First-principles data

Formula  Symmetry  Case  Functional  Frequency below which phonons contribute 50% of κL [cm-1]  Frequency below which phonons contribute 90% of κL [cm-1]
InGaWO6 (indium gallium tungsten oxide)  P-31c, #163  at 300 K  r²SCAN  55  159